First-principles data

compound  symmetry  case  theory  ¹⁴N nuclear quadrupole coupling constant [MHz]  local spin population from Voronoi analysis [electrons]
wurtzite AlN  P6_3mc  (Y_Al + Be_Al) complex, charge 0, spin 1/2, about C1 symmetry, nucleus: N with 1 Be at 1.83 Å, 2 Al at 1.92 to 1.94 Å and 1 Y at 2.19 Å, with the most spin  r2SCAN on HSE06 geometries  4.32  0.641